Calculated properties

ωB97M-V//ωB97X-D3(BJ) gives the gas-phase dissociation Pd(OAc)2⁺ → Pd(OAc) + OAc⁺ (rearranged) (remark: not checked against measurements) a reaction energy for dissociation at 0 K of 1.49 eV.
rev-vdW-DF2 predicts that an ordered monolayer of the thiol C12H26S (R-SH → RS* + ½ H2, R = dodecyl) on pristine (111) facet of Rh (2-molecule cell, 4.6 molecules/nm²) (remark: not checked against measurements) has a reaction energy per molecule relative to the uncoated surface and gas-phase molecules (negative = favorable) of -2.92 eV, an area-normalised energy of reaction between the uncoated substrate and the vapour (negative when exothermic) of -13.4 eV/nm² and a WF of the uncoated surface of 5.46 eV.